Calculated properties

Calculations on Ge on Al's site next to Si on Al's site in alpha-Al2O3 in R-3c (charge +1, spin 1/2, about C1 symmetry, nucleus: O with 3 Al at 1.85 to 1.98 Å and 1 Ge at 1.95 Å, 1.95 Å from the atom with the most spin) with PBEsol on HSE06 geometries (remark: this charge is never the stable one) yield an isotropic ¹⁷O hyperfine constant A_iso of -136 MHz, an electron–nuclear dipolar coupling constant T for ¹⁷O (A∥ = A_iso + 2T) of -19.9 MHz, a ¹⁷O NQCC of 2.67 MHz and an atomic spin population (Voronoi partitioning) of 0.125 electrons.

With PBEsol on HSE06 geometries, we obtain for a substitutional Sn impurity at the La site (SnLa) in hexagonal La2O3 (charge 0, spin 1/2, about C3v symmetry, nucleus: O with 4 La at 2.36 to 2.47 Å, 3.95 Å from the atom with the most spin) (remark: this charge is never the stable one) an isotropic ¹⁷O hyperfine constant A_iso of -2.25 MHz, an electron–nuclear dipolar coupling constant T for ¹⁷O (A∥ = A_iso + 2T) of -1.52 MHz, a ¹⁷O NQCC of -0.47 MHz and an atomic spin population (Voronoi partitioning) of 0.019 electrons.

Calculations on a pair made of a Ga-on-Zn antisite and a substitutional Li impurity at the Zn site (GaZn–LiZn) in monoclinic InGaZnO4 in P2/m (Ga and Zn ordered in rows, charge +1, spin 1/2, about C1 symmetry, nucleus: O with 2 Ga at 1.85 to 2.12 Å and 2 Zn at 2.05 to 2.06 Å, 2.62 Å from the atom with the most spin) with HSE06 yield an isotropic ¹⁷O hyperfine constant A_iso of -7.99 MHz, an electron–nuclear dipolar coupling constant T for ¹⁷O (A∥ = A_iso + 2T) of -11.8 MHz, a ¹⁷O NQCC of -3.09 MHz, an EFG asymmetry (V_xx − V_yy)/V_zz of 0.41, an atomic spin population (Voronoi partitioning) of 0.064 electrons and a s contribution to the site's PAW-sphere spin magnetisation of 0.002 electrons.

With DD-PBE0 on HSE06 geometries, we obtain for a substitutional Nb impurity at the Zr site (NbZr) in monoclinic ZrO2 (charge 0, spin 1/2, about C1 symmetry, nucleus: O with 1 Nb at 2.13 Å and 3 Zr at 2.16 to 2.27 Å, 2.13 Å from the atom with the most spin) an isotropic ¹⁷O hyperfine constant A_iso of 1.32 MHz, an electron–nuclear dipolar coupling constant T for ¹⁷O (A∥ = A_iso + 2T) of -2.95 MHz and an atomic spin population (Voronoi partitioning) of 0.025 electrons.

Calculations on a pair made of a substitutional Ge impurity at the Y site and a substitutional Ge impurity at the Y site (GeY–GeY) in cubic Y2O3 in Ia-3 (charge +1, spin 1/2, on the Y site with 6 O at a mean 2.28 Å and the Y site with 6 O at a mean 2.28 Å, about C1 symmetry, nucleus: O with 1 Ge at 1.89 Å and 3 Y at 2.37 to 2.47 Å, 1.89 Å from the atom with the most spin) with DD-PBE0 on HSE06 geometries (remark: this charge is never the stable one) yield an isotropic ¹⁷O hyperfine constant A_iso of -64.3 MHz, an electron–nuclear dipolar coupling constant T for ¹⁷O (A∥ = A_iso + 2T) of -16.8 MHz, a ¹⁷O NQCC of -5.04 MHz and an atomic spin population (Voronoi partitioning) of 0.106 electrons.

Calculations on a pair made of a substitutional N impurity at the O site and a substitutional N impurity at the O site (NO–NO) in anatase (TiO2) (charge +1, spin 1/2, about Cs symmetry, nucleus: O with 3 Ti at 1.93 to 1.95 Å, 3.08 Å from the atom with the most spin, mean of 2 alike) with PBEsol on HSE06 geometries (remark: this charge is never the stable one) yield an isotropic ¹⁷O hyperfine constant A_iso of -1.23 MHz, an electron–nuclear dipolar coupling constant T for ¹⁷O (A∥ = A_iso + 2T) of -0.88 MHz, a ¹⁷O NQCC of -0.72 MHz and an atomic spin population (Voronoi partitioning) of 0.007 electrons.

Calculations on a substitutional Ti impurity at the Hf site (TiHf) in orthorhombic HfO2 in Pca2_1 (charge +1, spin 1/2, about C1 symmetry, nucleus: O with 2 Hf at 2.13 to 2.26 Å, 1 Ti at 2.14 Å and 1 O at 2.29 Å, with the most spin) with HSE06 (remark: a lower, rearranged state exists; the electron may be partly the host's own) yield an isotropic ¹⁷O hyperfine constant A_iso of -58.7 MHz, an electron–nuclear dipolar coupling constant T for ¹⁷O (A∥ = A_iso + 2T) of -93.1 MHz, a ¹⁷O NQCC of -9.13 MHz, an EFG asymmetry (V_xx − V_yy)/V_zz of 0.06, an atomic spin population (Voronoi partitioning) of 0.595 electrons and a s contribution to the site's PAW-sphere spin magnetisation of 0.011 electrons.

With PBEsol on HSE06 geometries, we obtain for a substitutional Ta impurity at the Hf site (TaHf) in HfZrO4 in Pc (polar orthorhombic phase, Hf and Zr in alternate (001) planes, charge -1, spin 1, about C1 symmetry, nucleus: O with 1 Hf at 2.09 Å, 1 Zr at 2.10 Å and 1 Ta at 2.11 Å, 2.11 Å from the atom with the most spin) an isotropic ¹⁷O hyperfine constant A_iso of 3.42 MHz, an electron–nuclear dipolar coupling constant T for ¹⁷O (A∥ = A_iso + 2T) of 0.81 MHz, a ¹⁷O NQCC of 1.81 MHz and an atomic spin population (Voronoi partitioning) of 0.056 electrons.

Calculations on a pair made of a substitutional Hf impurity at the Si site and a substitutional S impurity at the O site (HfSi–SO) in α-quartz SiO2 (charge +1, spin 1/2, about C1 symmetry, nucleus: O with 1 Si at 1.61 Å and 1 Hf at 1.93 Å, 2.81 Å from the atom with the most spin) with HSE06 yield an isotropic ¹⁷O hyperfine constant A_iso of -15.4 MHz, an electron–nuclear dipolar coupling constant T for ¹⁷O (A∥ = A_iso + 2T) of -5.43 MHz, a ¹⁷O NQCC of -2.86 MHz, an EFG asymmetry (V_xx − V_yy)/V_zz of 0.23, an atomic spin population (Voronoi partitioning) of 0.034 electrons and a s contribution to the site's PAW-sphere spin magnetisation of 0.002 electrons.

Calculations on a pair made of a substitutional F impurity at the O site and the Mg vacancy (FO–VMg) in cubic MgO in Fm-3m (charge +2, spin 3/2, about C2v symmetry, nucleus: O with 5 Mg at 2.14 to 2.25 Å, with the most spin, mean of 2 alike) with DD-PBE0 on HSE06 geometries (remark: HSE06, which gave the structure, may spread the hole too far) yield an isotropic ¹⁷O hyperfine constant A_iso of -16.8 MHz, an electron–nuclear dipolar coupling constant T for ¹⁷O (A∥ = A_iso + 2T) of -40.9 MHz, a ¹⁷O NQCC of -15.6 MHz and an atomic spin population (Voronoi partitioning) of 0.835 electrons.

With r2SCAN on HSE06 geometries, we obtain for a substitutional Ru impurity at the Ti site (RuTi) in tetragonal SrTiO3 (charge +1, spin 3/2, about C1 symmetry, nucleus: O with 1 Ru at 1.91 Å, 1 Ti at 2.06 Å and 2 Sr at 2.68 Å, 1.91 Å from the atom with the most spin) (remark: some of the distortion may be the host's own; in a test radical the isotropic part was over 25% off the all-electron value) an isotropic ¹⁷O hyperfine constant A_iso of -6.67 MHz and an electron–nuclear dipolar coupling constant T for ¹⁷O (A∥ = A_iso + 2T) of 4.66 MHz.

With HSE06, we obtain for a pair made of a substitutional La impurity at the Hf site and an interstitial H atom (La_Hf–H_i) in zircon-type HfSiO4 (charge +1, spin 1/2, about C1 symmetry, nucleus: O with 1 Si at 1.60 Å, 1 Hf at 2.12 Å and 1 La at 2.40 Å, 2.41 Å from the atom with the most spin) (remark: the defect's images may have set the spin's place) an isotropic ¹⁷O hyperfine constant A_iso of -5.62 MHz, an electron–nuclear dipolar coupling constant T for ¹⁷O (A∥ = A_iso + 2T) of -14.6 MHz, a ¹⁷O NQCC of 3.45 MHz, an EFG asymmetry (V_xx − V_yy)/V_zz of 0.66, an atomic spin population (Voronoi partitioning) of 0.079 electrons and a s contribution to the site's PAW-sphere spin magnetisation of 0.001 electrons.

With HSE06, we obtain for a pair made of a substitutional Fe impurity at the Ga site and a substitutional Zn impurity at the Ga site (FeGa–ZnGa) in beta-Ga2O3 in C2/m (charge 0, spin 2, on the Ga site with 4 O at a mean 1.84 Å and the Ga site with 6 O at a mean 2.00 Å, about C1 symmetry, nucleus: O with 3 Ga at 1.86 to 2.06 Å and 1 Fe at 2.13 Å, 2.13 Å from the atom with the most spin) an isotropic ¹⁷O hyperfine constant A_iso of -10.7 MHz, an electron–nuclear dipolar coupling constant T for ¹⁷O (A∥ = A_iso + 2T) of -3.00 MHz, a ¹⁷O NQCC of -2.20 MHz, an EFG asymmetry (V_xx − V_yy)/V_zz of 0.03, an atomic spin population (Voronoi partitioning) of 0.060 electrons and a s contribution to the site's PAW-sphere spin magnetisation of 0.005 electrons.

With PBEsol on HSE06 geometries, we obtain for Ag on Zn's site next to a vacancy of Zn in wurtzite ZnO in P63mc (charge 0, spin 1/2, about Cs symmetry, nucleus: O with 4 Zn at 1.98 Å, 2.98 Å from the atom with the most spin) (remark: not a gapped ground state in this method) an isotropic ¹⁷O hyperfine constant A_iso of -1.59 MHz, an electron–nuclear dipolar coupling constant T for ¹⁷O (A∥ = A_iso + 2T) of -6.17 MHz and an atomic spin population (Voronoi partitioning) of 0.039 electrons.

Calculations on a pair made of an interstitial H atom and an interstitial H atom (H_i–H_i) in tetragonal ZrSiO4 in I4_1/amd (charge +1, spin 1/2, about C1 symmetry, nucleus: O with 1 Si at 1.61 Å and 2 Zr at 2.17 to 2.20 Å, 2.17 Å from the atom with the most spin) with PBEsol on HSE06 geometries (remark: this charge is never the stable one) yield an isotropic ¹⁷O hyperfine constant A_iso of 5.34 MHz, an electron–nuclear dipolar coupling constant T for ¹⁷O (A∥ = A_iso + 2T) of -1.45 MHz and an atomic spin population (Voronoi partitioning) of 0.036 electrons.